DFT results

Be on Ga's site next to Mg on Ga's site in beta-Ga2O3 (space group C2/m) (charge -1, spin 1/2, on the Ga site with 4 O at a mean 1.84 Å and the Ga site with 6 O at a mean 2.00 Å, about C1 symmetry, nucleus: Ga with 4 O at 1.81 to 1.91 Å, 1.91 Å from the atom with the most spin) was studied in DFT-HSE06 (remark: the isotropic part lacks core polarization), where its ⁶⁹Ga principal hyperfine coupling constant (smallest in magnitude) equals -77.9 MHz, its ⁶⁹Ga principal hyperfine coupling constant (second largest in magnitude) equals -80.5 MHz and its ⁶⁹Ga principal hyperfine coupling constant (largest in magnitude) equals -83.3 MHz. Iron on the gallium site complexed with sulfur on the nitrogen site in alpha-GaN (charge 0, spin 2, about Cs symmetry, nucleus: Ga with 4 N at 1.95 to 1.96 Å, 4.76 Å from the atom with the most spin) was studied in DFT-HSE06 (remark: the isotropic part lacks core polarization), where its ⁶⁹Ga principal hyperfine coupling constant (smallest in magnitude) equals 8.58 MHz, its ⁶⁹Ga principal hyperfine coupling constant (second largest in magnitude) equals 8.58 MHz and its ⁶⁹Ga principal hyperfine coupling constant (largest in magnitude) equals 11.0 MHz. Oxygen on the arsenic site complexed with silicon on the arsenic site in zincblende GaAs (charge -1, spin 1/2, about C1 symmetry, nucleus: Ga with 4 As at 2.44 to 2.46 Å, 4.03 Å from the atom with the most spin) was studied in DFT-HSE06 (remark: this charge is never the stable one; the isotropic part lacks core polarization), where its ⁶⁹Ga principal hyperfine coupling constant (smallest in magnitude) equals 135 MHz, its ⁶⁹Ga principal hyperfine coupling constant (second largest in magnitude) equals 137 MHz and its ⁶⁹Ga principal hyperfine coupling constant (largest in magnitude) equals 153 MHz.